Computed values

The reaction O-SiH3* + Me2NNH2 → O-SiH2(NHNMe2)* + H2 (co-reactant's ligand exchange; following O-H* + SiH3(NiPr2) → O-SiH3* + HNiPr2; the grafted Si is bonded to one O of the surface) on α-cristobalite SiO2(101) with 4.9 single silanols per nm² (1.63 nm² cell) was studied in HSE06-D3(BJ)//r²SCAN+rVV10 with a CCSD(T) cluster correction (remark: not checked against measurements), where its ΔE_ads of the pre-reaction complex (negative when bound) equals -0.95 eV, its reaction energy from separated reactants to separated products equals -0.84 eV, its pre-desorption reaction energy E_rxn (vs. separated reactants) equals -0.95 eV and its desorption energy of the gaseous byproduct equals 0.11 eV.